Calculated properties

compound  space group  case  functional  mean interatomic distance between zirconium and its 14 nearest neighbouring atoms [Å]
Zr₂Ti₂IrCu  Pmm2, orthorhombic  (2,2) superlattice  DFT (r2SCAN)  3.071
ZrTiNb₄Cd₂  Pmmm, orthorhombic  (2,2) superlattice  DFT (r2SCAN)  3.103